Simulation summary

Compound & Symmetry & System & Method & Remark & Overall ΔE per removed atom [eV] \\
\hline
(100)-oriented δ-ZnCl$_2$ surface & - & reaction Zn* + 2 Cl* + C2H6(g) → Zn vacancy + ZnCl(C2H5)(g) + HCl(g) at a top Zn atom (originally bonded to 4 Cl), 1.82 nm² slab cell & HSE06-D3(BJ)//r2SCAN+rVV10 & r2SCAN+rVV10 missed its lab check on which materials etch & 4.08 \\
defective α-AlF$_3$(01$\bar{1}$2) surface with one AlF$_3$ added as an ad-unit & - & reaction Al* + 3 F* + 3 HI(g) → AlI3(g) + 3 HF(g) at the added Al atom (originally bonded to 5 F), 1.92 nm² slab cell & ωB97M-V//r2SCAN+rVV10 & r2SCAN+rVV10 missed its lab check on which materials etch & 4.28 \\
crystalline ZrF$_4$ & C2/c & etch reaction ZrF4(s) + 2 HCl(g) → ZrF2Cl2(g) + 2 HF(g) & HSE06-D3(BJ)//r2SCAN+rVV10 & only r2SCAN+rVV10 has a lab check's verdict & 2.58 \\
β-ZrF$_4$(100) with one added ZrF$_4$ unit & - & reaction Zr* + 4 F* + Al(CH3)3(g) → ZrF3(CH3)(g) + AlF(CH3)2(g) at the added Zr atom (originally bonded to 6 F), 1.54 nm² slab cell & ωB97M-V//r2SCAN+rVV10 & r2SCAN+rVV10 missed its lab check on which materials etch & 2.26 \\
fluorinated α-Al$_2$O$_3$(0001), θ(F) = 10.2 nm⁻² & - & reaction Al* + 3 F* + 3 HCOOH(g) → Al vacancy + Al(HCOO)3(g) + 3 HF(g) at a top Al atom (originally bonded to 3 F and 3 O), reconstructed surface, 1.37 nm² cell & HSE06-D3(BJ)//r2SCAN+rVV10 & r2SCAN+rVV10 missed its lab check on which materials etch; the starting site has a lower form; the surface has many rebuilt forms, and lower ones may exist & 4.38 \\
HfF$_4$(100) & - & reaction Hf* + 4 F* + SiCl4(g) → Hf vacancy + HfF3Cl(g) + SiFCl3(g) at a top Hf atom (originally bonded to 6 F), 1.52 nm² slab cell & RPBE//r2SCAN+rVV10 & r2SCAN+rVV10 missed its lab check on which materials etch & 0.55 \\
crystalline PbF$_2$ & Fm-3m & etch reaction PbF2(s) + CH4(g) → PbF(CH3)(g) + HF(g) & rev-vdW-DF2//r2SCAN+rVV10 & only r2SCAN+rVV10 has a lab check's verdict & 3.86 \\
crystalline LiF & Fm-3m & etch reaction LiF(s) + 2 PMe3(g) → LiF(PMe3)2(g) & r2SCAN+rVV10 & - & 1.59 \\
LaF3(0001) & - & reaction La* + 3 F* + 3 HCl(g) → La vacancy + LaCl3(g) + 3 HF(g) at a top La atom (originally bonded to 9 F), 1.33 nm² cell & RPBE//r2SCAN+rVV10 & r2SCAN+rVV10 missed its lab check on which materials etch & 3.37 \\
fluorinated β-Ga$_2$O$_3$(010), θ(F) = 11.6 nm⁻² & - & reaction Ga* + 3 F* + 3 SiBr4(g) → Ga vacancy + GaBr3(g) + 3 SiFBr3(g) at a top Ga atom (originally bonded to 3 F and 2 O), 1.37 nm² slab cell & RPBE//r2SCAN+rVV10 & r2SCAN+rVV10 missed its lab check on which materials etch; the surface is metastable, as it has a lower form & -0.67 \\
CoCl$_2$(10$\bar{1}$4) & - & reaction Co* + 2 Cl* + C2H6(g) → Co vacancy + CoCl(C2H5)(g) + HCl(g) at a top Co atom (originally bonded to 5 Cl), 1.49 nm² slab cell & HSE06-D3(BJ)//r2SCAN+rVV10 & r2SCAN+rVV10 missed its lab check on which materials etch; another spin state is close in energy; its electronic state is in doubt & 5.00 \\
F-terminated m-ZrO$_2$($\bar{1}$11) (18.0 F nm⁻²) & - & reaction Zr* + 4 F* + 4 Hhfac(g) → Zr vacancy + Zr(hfac)4(g) + 4 HF(g) at a top Zr atom (originally bonded to already come out onto the surface, 6.4 Å from its site, and has 6 F), reconstructed surface, 1.33 nm² cell & rev-vdW-DF2//r2SCAN+rVV10 & r2SCAN+rVV10 missed its lab check on which materials etch; the surface has many rebuilt forms, and lower ones may exist; the surface is metastable, as it has a lower form & 1.81 \\
crystalline GaF$_3$ & R-3c & etch reaction GaF3(s) + 2 Hacac(g) → GaF(acac)2(g) + 2 HF(g) & ωB97M-V//r2SCAN+rVV10 & only r2SCAN+rVV10 has a lab check's verdict & 1.57 \\
ScF$_3$(100) at its fivefold site & - & reaction Sc* + 3 F* + CH3OH(g) → Sc vacancy + ScF2(OCH3)(g) + HF(g) at a top Sc atom (originally bonded to 5 F), 1.62 nm² slab cell & r2SCAN+rVV10 & this method missed its lab check on which materials etch; the vacancy's form may be peculiar to r2SCAN+rVV10 & 5.91 \\
ZnF2(110) with one added ZnF2 unit & - & reaction Zn* + 2 F* + 2 Sn(acac)2(g) → Zn(acac)2(g) + 2 SnF(acac)(g) at the added Zn atom (originally bonded to 5 F), 1.65 nm² cell & rev-vdW-DF2//r2SCAN+rVV10 & r2SCAN+rVV10 missed its lab check on which materials etch & 0.47 \\
Cl-terminated m-HfO$_2$($\bar{1}$11) (9.2 Cl nm⁻²) & - & reaction Hf* + 4 Cl* + 2 CH3OH(g) → Hf vacancy + HfCl2(OCH3)2(g) + 2 HCl(g) at a top Hf atom (originally bonded to 4 O and 3 Cl), 1.31 nm² slab cell & r2SCAN+rVV10 & this method missed its lab check on which materials etch; includes the strain of a crowded layer; may include a rearrangement of the surface & 1.76 \\
clean rutile SnO$_2$(110) surface & - & reaction Sn* + 4 Hhfac(g) → Sn vacancy holding 4 H + Sn(hfac)4(g) at a top Sn atom (originally bonded to 5 O), 1.29 nm² slab cell & RPBE//r2SCAN+rVV10 & r2SCAN+rVV10 missed its lab check on which materials etch; sensitive to the slab's thickness & -0.03 \\
fluorinated wurtzite ZnO (10$\bar{1}$0) surface with an F coverage of 11.9 nm⁻² & - & reaction Zn* + 2 F* + 2 H(Me2amd)(g) → Zn vacancy + Zn(Me2amd)2(g) + 2 HF(g) (Me2amd = N,N'-dimethylacetamidinate) at a top Zn atom (originally bonded to 4 F and 1 O), 1.34 nm² slab cell & ωB97M-V//r2SCAN+rVV10 & r2SCAN+rVV10 missed its lab check on which materials etch; the surface is metastable, as it has a lower form & 2.65 \\
bulk InF3 & R-3c & etch reaction InF3(s) + 3 CH3OH(g) → In(OCH3)3(g) + 3 HF(g) & rev-vdW-DF2//r2SCAN+rVV10 & only r2SCAN+rVV10 has a lab check's verdict & 3.87 \\
bulk Cu & Fm-3m & etch reaction Cu(s) + HCOOH(g) → Cu(HCOO)(g) + 0.5 H2(g) & RPBE//r2SCAN+rVV10 & only r2SCAN+rVV10 has a lab check's verdict & 2.37 \\